{"formula": "BaNb2O6 (barium metaniobate)", "sg": "C2/m, monoclinic", "xc": "HSE06", "ρ [g/cm^3]": 4.955, "average distance from each atom to its closest neighbor [Å]": 1.950, "a [Å]": 9.946, "lattice parameter b [Å]": 3.896, "cell parameter along the c axis [Å]": 7.841, "β angle of the conventional unit cell [°]": 112.4, "expt.": "BaNb2O6 (orthorhombic): density = 5.44 g/cm³ (298 K)"}
{"formula": "PtAl3", "sg": "P-3m1, trigonal", "xc": "r2SCAN", "ρ [g/cm^3]": 7.367, "average distance from each atom to its closest neighbor [Å]": 2.651, "a [Å]": 2.922, "cell parameter along the c axis [Å]": 8.413, "mean distance between the platinum site and the 12 closest atoms [Å]": 2.764}
{"formula": "Na2AgAsO4", "sg": "I-4, tetragonal", "xc": "r2SCAN", "ρ [g/cm^3]": 4.358, "average distance from each atom to its closest neighbor [Å]": 1.956, "a [Å]": 5.955, "cell parameter along the c axis [Å]": 6.290, "average distance from the O site to its first coordination shell [Å]": 1.699}
{"formula": "Rb3LuBr6", "sg": "R-3, rhombohedral", "xc": "r2SCAN", "ρ [g/cm^3]": 3.756, "average distance from each atom to its closest neighbor [Å]": 2.953, "a [Å]": 8.497, "cell parameter along the c axis [Å]": 19.32, "average nearest-neighbor distance for bromine atoms [Å]": 2.749}